{"compound": "Cd6S2Te3Se", "space_group": "P1", "method": "DFT (PBEsol)", "min. optical phonon freq. at Γ (imag. as negative) [cm⁻¹]": 32.18}
{"compound": "Cd3Mg2S4Se", "space_group": "R3m", "method": "DFT (r2SCAN)", "ΔH_f [eV per atom]": -1.14}